Simulation summary

compound	space group	system	method	result
Sc₅RuAl₄(110)	P4/mmm, #123	9.3 Å film	DFT-PBEsol	DOS near EF (about ±0.2 eV) 0.640 states/eV per atom
Sc₄PdCu₂Ga	R3̄m, #166	neutral Ga on the Sc site (Ga_Sc) (8-fold site), 32-atom cell, from the pure elements	PET-OMAD-S (machine-learned potential)	E_form 0.66 eV